Q: What does Boltzmann equation in the hybrid HSE06 give for LaCrO3 [Pnma] (temperature: 600)?
A: The mean width of the phonons, as a share of their frequency, at 600 K by the Boltzmann equation in HSE06 is 4.08 % and the share of the lattice thermal conductivity that is tunnelling between modes at 600 K by the Boltzmann equation in HSE06 is 16.90 %.